Calculations on a neutral Ga-on-Ni antisite in Ca3Ni2Ga3 [P-1] (32-atom cell) with vdW-DF2 yield a density of electronic states g(E) within roughly 0.4 eV on either side of the Fermi level of 0.545 states/eV per atom.
With hybrid DFT (HSE06), we obtain for In_{Zn} (site 4 of 5) in monoclinic MgZn5S4Se2 [Cm] (sublattice concentration 1/10) (remark: doubtful: it includes the strain energy of another functional's geometry) a substitution energy of 2.06 eV.
With MS2, we obtain for a neutral P-on-Ga antisite (site 1 of 2) in In3Ga2Al3P8 [Pm] (32-atom cell, from the pure elements) (remark: doubtful: it includes the strain energy of another functional's geometry) an E_f of 2.78 eV.
With DFT-LDA, we obtain for Hf substituting for Ir in IrAl3 [P63/mmc] (25% Hf) a density of electronic states g(E) within roughly 0.4 eV on either side of the Fermi level of 0.289 states/eV per atom.
Calculations on Hg_{Al} in monoclinic ScInAl2N4 [C2/m] (sublattice concentration 1/8) with DFT (PBEsol) yield a theoretical max. energy gap near E_F of 1.531 eV and a theoretical E_LUMO − E_HOMO of 0.000 eV.
With r2SCAN0, we obtain for monoclinic Pb2As3O6Br [P21/m] a theoretical max. energy gap near E_F of 5.426 eV and a theoretical E_LUMO − E_HOMO of 5.426 eV.
With vdW-DF2, we obtain for a neutral S vacancy (next to 1 Mo and 2 Sn) in a sheet of SnWMoS6 (27-atom cell, from the pure elements) (remark: doubtful: it includes the strain energy of another functional's geometry) an E_f of 1.20 eV.
Calculations on Ru_{Ti} in 1T-titanium disulphide (sublattice concentration 1/9) with PET-OMat-S (machine-learned potential) (remark: doubtful: it includes the strain energy of another functional's geometry) yield a substitution energy of 3.15 eV.
Calculations on the (010) surface of K2PbSeTe [P21/m] (11.3 Å film) with TASK yield an ionization potential (IP) of 4.00 eV.
Calculations on Ru_{Y} in rock-salt yttrium(III) nitride [Fm-3m] (sublattice concentration 1/16) with DFT (PBEsol) yield a net spin magnetisation per cell of 1 μ_B and a maximum local spin moment of 0.502 μ_B.
With HISS, we obtain for the (100) surface of Ga4AlN3P2 [C2] (11.5 Å film) a theoretical lowest direct band-gap energy E_dir of 1.413 eV.
Calculations on H_{i}^0 in rhombohedral Cd2SSe [R3m] (48-atom host supercell, chemical potentials taken from the elemental phases) with SevenNet-l3i5 (machine-learned potential) yield an E_f of 0.71 eV.